First-principles data

## oxygen vacancy in low-density amorphous InGaZnO4 (5.53 g/cm³), simulation cell of 168 atoms, sample ID 8, Fermi level at the conduction band bottom, energies vs. ½O2
r2SCAN meta-GGA results
remark: a learned potential made the glass; not checked against measurements
formation energy E^f[X^q] of the lowest-energy site, q = +2: 2.64 eV
formation energy E^f[X^q] of the lowest-energy site, q = 0: 2.80 eV